Calculated properties

compound  space group  case  functional  remark  result  observed
KTlSe2  I4/mcm  (101) surface, 13.2 Å film  HSE12s+SOC  -  electron affinity 3.4 eV  -
InKO₂  P6₃/mmc  -  MACE-MPA-0+D3(BJ) (machine-learned potential)  -  elastic constant C44 35.12 GPa; Poisson's ratio (Hill average) 0.272; longitudinal speed of sound in a polycrystal 5.311 km/s; transverse speed of sound in a polycrystal 2.972 km/s; elastic Debye temperature 402.0 K  -
CsHNaP(112̄0) slab  P3m1  d_slab = 10.2 Å  rMS-RPBEl  -  electron affinity 1.4 eV  -
GaIn₂P₂Sb(100) slab  I4̄m2  d_slab = 10.5 Å  DFT (LDA)  -  ionization energy 4.7 eV  -
SSe₂Sr₃  Immm  neutral V_S, supercell size: 30 atoms, reference: pure elements  PBEsol+D3  doubtful: it includes the strain energy of another functional's geometry  formation energy 5.5 eV  -
FrCuO  Cmcm  -  hybrid DFT (HSE06)  -  lattice constant a 6.078 Å; lattice constant b 10.71 Å; lattice constant c 5.179 Å; density 5.964 g/cm³; mean distance to the nearest neighbour 2.254 Å; shortest distance between two atoms 1.819 Å  -
AlN₇Sc₆  R3̄m  -  DFT (PBEsol)  -  elastic constant C33 456.3 GPa; elastic constant C44 154.0 GPa; Poisson's ratio (Hill average) 0.205  -
Al₂O₇Rb₂Sb₂(101̄0) slab  P3̄m1  d_slab = 14.8 Å  HSEsol  -  calculated band gap 0.7 eV  -
Mo₂O₆TiV  R3  Hf_Ti, substitution level 1/4  DFT (PBEsol)  doubtful: two programs disagree under PBEsol  substitution energy 0.0 eV  -
Al₄Mg₅Zn₄(101) slab  I4/m  d_slab = 7.6 Å  hybrid DFT (HSE06)  -  calculated band gap 0.0 eV  -
Cl₈Hg₂PdRb₂  C2/m  Se_Cl (1-fold site), substitution level 1/16  DFT (r2SCAN)  -  net spin moment of the cell 1 μB; largest spin moment on one atom 0.351 μB  -
Cu₃Ge₂La(101̄0) slab  P6₃/mmc  d_slab = 3.5 Å  DFT (LDA)  doubtful  work function 4.1 eV  -
HgPd(001) slab  P2₁3  d_slab = 13.0 Å  WC  -  density of states within about 0.2 eV of the Fermi level 0.301 states/eV per atom  -
BiRhBr6  C2  sheet, 3 layers  HISS  -  ionization energy 7.5 eV  -
LaMg₄Y  F4̄3m  Ca_Y, substitution level 1/8  MS0  doubtful: it includes the strain energy of another functional's geometry  substitution energy 0.0 eV  -
Ba₂LaPd₄Sn₃  P4̄m2  neutral V_Pd (site 3 of 3), 30 atoms per supercell  DFT (r2SCAN)  -  mean outward shift of the defect site's first shell of neighbours 0.008 Å; largest shift of a host atom 0.118 Å  -
BP₂Ru₃Sc₃  P6̄2m  -  DFT (PBEsol)  without LO-TO splitting  highest zone-center phonon 475 cm⁻¹  -
FePtNi2  P4/mmm  Pd substituting for Ni, 1 in 16  DFT (PBEsol)  -  density of states within about 0.4 eV of the Fermi level 0.933 states/eV per atom; spin polarisation near the Fermi level -54.45 %; net spin moment of the cell 38.17 μB; largest spin moment on one atom 3.062 μB  -
Sc₅SiTe₄  I4/m  -  r2SCAN+D3(BJ)-ATM  -  density of states within about 0.2 eV of the Fermi level 0.593 states/eV per atom  -
Gd2S3-type scandium oxide  -  -  mBEEF  doubtful: it includes the strain energy of another functional's geometry  formation energy -3.7 eV per atom  Sc2O3 (cubic, Ia-3): formation enthalpy = -1909 kJ/mol
Br₃Pd  C2/m  two-dimensional crystal, 2L  TASK  doubtful: the cells may differ in a second way, such as a distortion that only some of them made, so their differences needn't come from the stated change  density of states within about 0.2 eV of the Fermi level 0.840 states/eV per atom  -
Al₂As₂KORb  P1̄  -  PBEsol+D3(BJ)  -  electron effective mass 0.21 electron masses  -
I₆K₂LaRb  R3  neutral La_K (site 1 of 2), 30 atoms per supercell  hybrid DFT (HSE06)  -  calculated widest gap near the Fermi level 3.619 eV; calculated gap between filled and empty levels 0.850 eV  -
TiVMo6  P4/mmm  Zr substituting for V, 1 in 4  DFT (r2SCAN)  -  density of states within about 0.4 eV of the Fermi level 0.666 states/eV per atom  -
MgMo3S4  P-1  Se substituting for S (site 3 of 4), 1 in 16  hybrid DFT (HSE06)  -  calculated widest gap near the Fermi level 1.904 eV; calculated gap between filled and empty levels 1.904 eV  -
Ag₃Au₂Zn₆(100) slab  C2/m  d_slab = 12.5 Å  r2SCAN+SOC  -  calculated band gap 0.0 eV  -
Ga₂PtZr(001) slab  Pnma  d_slab = 9.8 Å  HSE12  -  work function 4.1 eV  -
Ag₂Au₃Sr  P6/mmm  neutral V_Sr, 36 atoms per supercell  DFT (r2SCAN)  -  mean outward shift of the defect site's first shell of neighbours -0.034 Å; largest shift of a host atom 0.259 Å  -
Al₃Co₂(101̄1) slab  R3̄m  d_slab = 4.7 Å  r2SCAN+rVV10  doubtful  spin polarisation near the Fermi level 0.12 %  -
ordered Mg₀.₇₅Hg₀.₂₅Te₀.₇₅Se₀.₂₅  R3m  -  hybrid DFT (HSE06)  -  shear modulus (Hill average) 14.59 GPa; Young's modulus (Hill average) 38.94 GPa; energy of mixing from Mg3HgTe4 and Mg3HgSe4 in the P-43m structure 10.10 meV/atom; Poisson's ratio (Hill average) 0.335; longitudinal speed of sound in a polycrystal 3.518 km/s; transverse speed of sound in a polycrystal 1.754 km/s  -
S₅SeTeZn₇  R3m  neutral V_S (site 5 of 5), supercell size: 42 atoms, reference: pure elements  r2SCAN+D3(BJ)  doubtful: it includes the strain energy of another functional's geometry  formation energy 4.4 eV  -
Ni₄Sb₂Y(100) slab  P4₂/mnm  d_slab = 11.1 Å  TASK  -  density of states within about 0.2 eV of the Fermi level 0.803 states/eV per atom  -